Simulation summary

With PBEsol, we obtain for the S_O defect (site 4 of 4) in VTi3O8 (P2/m) (1/32 substitution) a substitution energy of 4.1 eV.

With rVV10, we obtain for the S_Se defect (site 2 of 4) in Mo3TiSe4Te4 (P3m1) (1/12 substitution) a substitution energy of -0.4 eV.

Calculations on the Au_Ag defect in InAgNi4 (F-43m) (1/4 substitution) with vdW-DF-cx (remark: not the ground state; doubtful: it includes the strain energy of another functional's geometry) yield a substitution energy of -0.2 eV.

With vdW-DF2, we obtain for the I_Te defect (next to 4 Hg) in ZnHg3Se2Te2 (Pm) (1/8 substitution) (remark: doubtful: it includes the strain energy of another functional's geometry) a substitution energy of -0.7 eV.

With r2SCAN, we obtain for the Si_Al defect (13-fold site) in Al8CuRh2 (C2/m) (1/24 substitution) a substitution energy of 0.4 eV.

With PBEsol, we obtain for the Mg_Ga defect in GaCoMn2 (F-43m) (1/8 substitution) (remark: doubtful) a substitution energy of 1.6 eV.

With SOGGA, we obtain for the Na_Ba defect in 2H-NiBaO3 (P63/mmc) (1/6 substitution) a substitution energy of 4.7 eV.

With HSE06, we obtain for the Ir_Sr defect in scheelite-type MoSrO4 (I41/a) (1/4 substitution) a substitution energy of 9.0 eV.

Calculations on Hg substituting for Cd (site 1 of 4) in Mg3Cd4Se2Te5 (P1) (1 in 8) with PET-OMat-S+D3(BJ) (machine-learned potential) yield a substitution energy of 0.6 eV.

Calculations on the Al_Hg defect in HgK2SiTe4 (I-42m) (1/4 substitution) with PBEsol yield a substitution energy of -0.4 eV.

Calculations on the Br_Se defect (6-fold site) in As8Se3 (R-3m) (1/12 substitution) with PET-MAD-S 1.6 (machine-learned potential) (remark: doubtful: it includes the strain energy of another functional's geometry) yield a substitution energy of 0.0 eV.

Calculations on a vanadium-on-silicon substitution in alpha-cristobalite SiO2 (P41212) (1/8 substitution) with r2SCAN yield a substitution energy of 2.1 eV.

Calculations on the Ga_Au defect (8-fold site) in Ag2Au9Sr3 (C2/m) (1/18 substitution) with SCAN+rVV10 (remark: doubtful: it includes the strain energy of another functional's geometry) yield a substitution energy of -0.2 eV.

Calculations on the Cu_W defect (12-fold site) in β-W (1/32 substitution) with PBEsol yield a substitution energy of 1.0 eV.

Calculations on Se substituting for Cl in Ba4As2ClI (P2/m) (1 in 4) with GAM (remark: doubtful: it includes the strain energy of another functional's geometry) yield a substitution energy of 1.4 eV.

With PET-OMat-S (machine-learned potential), we obtain for the Fe_Ni defect (site 2 of 2) in ZnNi6Ti (P4/mmm) (1/24 substitution) a substitution energy of 0.4 eV.

With PBEsol, we obtain for Sb substituting for Si in Cu2CdSiS4 (Pmn21) (1 in 4) a substitution energy of 2.5 eV.

With HSE06, we obtain for Mo substituting for Fe (next to 3 Fe and 5 Si) in Fe11Si5 (Pm-3m) (1 in 22) (remark: doubtful: the cells may differ in a second way, such as a distortion that only some of them made, so their differences needn't come from the stated change) a substitution energy of -0.5 eV.

With optB88-vdW, we obtain for the Sb_S defect in β-HgS (F-43m) (1/16 substitution) (remark: doubtful: it includes the strain energy of another functional's geometry) a substitution energy of 1.6 eV.

With MACE-MPA-0 (machine-learned potential), we obtain for Bi substituting for Zr in Sr2ZrPbO6 (P21/c) (1 in 4) a substitution energy of 7.1 eV.

Calculations on the Ni_Fe defect in Pt3Fe (P4/mmm) (1/8 substitution) with r2SCAN (remark: doubtful) yield a substitution energy of 0.9 eV.

Calculations on Pb substituting for Si (3-fold site) in Sc2FeSi2 (C2/m) (1 in 12) with vdW-DF2 (remark: doubtful: it includes the strain energy of another functional's geometry) yield a substitution energy of 2.7 eV.

With HSE06, we obtain for the Pb_Al defect in cubic Laves phase Al2La (1/32 substitution) (remark: doubtful: it includes the strain energy of another functional's geometry) a substitution energy of 0.3 eV.

Calculations on Pb substituting for Ti (site 2 of 2) in Th2S3-type Ti2O3 (Pnma) (1 in 16) with TM (remark: doubtful: it includes the strain energy of another functional's geometry) yield a substitution energy of 7.5 eV.

With HSE06, we obtain for the S_O defect (next to 2 Ge and 1 Sn) in SnGeO4 (Cmmm) (1/16 substitution) (remark: doubtful: it includes the strain energy of another functional's geometry) a substitution energy of 4.1 eV.

With LDA, we obtain for the Si_Ga defect in TlSe-type GaInTe2 (1/8 substitution) (remark: doubtful: it includes the strain energy of another functional's geometry) a substitution energy of 1.1 eV.

With HSE06, we obtain for Bi substituting for Hg in CdHg3Se3Te (R3m) (1 in 12) (remark: doubtful) a substitution energy of 1.2 eV.

With LDA, we obtain for the Sb_Se defect (site 2 of 2) in ZrSe2 (P63/mmc) (1/24 substitution) (remark: doubtful: it includes the strain energy of another functional's geometry) a substitution energy of 1.9 eV.

Calculations on Se substituting for P (site 5 of 5) in Ga5Al3P5As3 (Pm) (1 in 10) with r2SCAN yield a substitution energy of 0.5 eV.

Calculations on the Si_Al defect (site 4 of 4) in Al7GaAs8 (Amm2) (1/21 substitution) with AM05 (remark: doubtful: it includes the strain energy of another functional's geometry) yield a substitution energy of 1.6 eV.

Calculations on the Cu_Pd defect in Co3PdSiGe3 (Cm) (1/4 substitution) with r2SCAN yield a substitution energy of 0.8 eV.

With r2SCAN, we obtain for the I_Te defect (site 1 of 3) in Hg6SeTe5 (P2) (1/10 substitution) a substitution energy of 0.2 eV.